1. Mg₂Pd₃Ag [No. 164]: r2SCAN meta-GGA small-sphere absorption in water over the 400–700 nm range 25 μm²/μm³, small-sphere absorption in water over the 700–1350 nm range 4.8 μm²/μm³
2. ZrRu₂RhB [No. 123]: r2SCAN meta-GGA small-sphere absorption in water over the 400–700 nm range 5.6 μm²/μm³, small-sphere absorption in water over the 700–1350 nm range 4.9 μm²/μm³
3. Pt₃Au₇ [No. 12]: r2SCAN meta-GGA small-sphere absorption in water over the 400–700 nm range 19 μm²/μm³, small-sphere absorption in water over the 700–1350 nm range 4.5 μm²/μm³
4. FeNi₃ [No. 139]: r2SCAN meta-GGA small-sphere absorption in water over the 400–700 nm range 11 μm²/μm³, small-sphere absorption in water over the 700–1350 nm range 4.4 μm²/μm³
5. YSi [No. 63]: r2SCAN meta-GGA small-sphere absorption in water over the 400–700 nm range 14 μm²/μm³, small-sphere absorption in water over the 700–1350 nm range 7.2 μm²/μm³
6. Na₃Ag₂Sn₄ [No. 12]: r2SCAN meta-GGA small-sphere absorption in water over the 400–700 nm range 10 μm²/μm³, small-sphere absorption in water over the 700–1350 nm range 4.5 μm²/μm³
7. ZnGa4Bi [C2/m]: r2SCAN meta-GGA small-sphere absorption in water over the 400–700 nm range 7.2 μm²/μm³, small-sphere absorption in water over the 700–1350 nm range 2.4 μm²/μm³
8. ScRe2 [P63/mmc]: r2SCAN meta-GGA small-sphere absorption in water over the 400–700 nm range 12 μm²/μm³, small-sphere absorption in water over the 700–1350 nm range 3.4 μm²/μm³
9. Li₄Cd [No. 12]: r2SCAN meta-GGA small-sphere absorption in water over the 400–700 nm range 48 μm²/μm³, small-sphere absorption in water over the 700–1350 nm range 1.9 μm²/μm³
10. C36 TiCr₂: r2SCAN meta-GGA small-sphere absorption in water over the 400–700 nm range 9.4 μm²/μm³, small-sphere absorption in water over the 700–1350 nm range 2.4 μm²/μm³
11. Ni₉Si₄B₂ [No. 121]: r2SCAN meta-GGA small-sphere absorption in water over the 400–700 nm range 16 μm²/μm³, small-sphere absorption in water over the 700–1350 nm range 5.5 μm²/μm³
12. AlSbSe₄ [No. 12]: r2SCAN+rVV10 small-sphere absorption in water over the 400–700 nm range 5.2 μm²/μm³, small-sphere absorption in water over the 700–1350 nm range 3.4 μm²/μm³
13. Y₅BiP₄ [No. 166]: r2SCAN meta-GGA small-sphere absorption in water over the 400–700 nm range 12 μm²/μm³, small-sphere absorption in water over the 700–1350 nm range 7.1 μm²/μm³
14. YMg₄S₅ [No. 139]: r2SCAN meta-GGA small-sphere absorption in water over the 400–700 nm range 4.4 μm²/μm³, small-sphere absorption in water over the 700–1350 nm range 20 μm²/μm³
15. Y₂TiPd₃Ga₄ [No. 115]: r2SCAN meta-GGA small-sphere absorption in water over the 400–700 nm range 24 μm²/μm³, small-sphere absorption in water over the 700–1350 nm range 4.5 μm²/μm³
16. BaAg₂Ga [No. 194]: r2SCAN meta-GGA small-sphere absorption in water over the 400–700 nm range 37 μm²/μm³, small-sphere absorption in water over the 700–1350 nm range 5.3 μm²/μm³